PET-OMAD-S (machine-learned potential) gives Pd8 Zn3 in C2/m a volume of 14.2 Å³ per atom.